Computed values

| Compound | Symmetry | Functional | Result |
|---|---|---|---|
| Ca2Ni3Ga | R-3m | HSE06 hybrid DFT | mean density of states in a window of roughly ±0.2 eV centred on EF 0.388 states/eV per atom |
| NbSnPtS6 | P3m1 | PBEsol+DMFT | maximum dynamically screened moment of a d shell in the paramagnetic state 0.227 Bohr magnetons; largest instantaneous d-shell magnetic moment 1.684 Bohr magnetons; mass enhancement m*/m 1.168 |
| Ba6HfZr3O14 | Amm2 | WC | calculated band gap Eg 3.1 eV |
| Ba4Sn2As5 | P2/m | HISS | calculated band gap Eg 0.0 eV |